RbRhTe2 (P63/mmc)
functional: PBEsol, with HSE06's band energies
electron momentum relaxation time: 81 fs
electron mobility μ_e along the most favorable axis, from full electron–phonon matrix elements: 580 cm² V⁻¹ s⁻¹
n-type Seebeck coefficient magnitude predicted by that model for 10¹⁸ carriers/cm³: 470 μV/K
n-type density-of-states effective mass from HSE06 bands: 1.03 m₀
μ_n in the basal plane of a hexagonal, trigonal or tetragonal structure: 580 cm² V⁻¹ s⁻¹
weighted mobility of electrons: 480 cm² V⁻¹ s⁻¹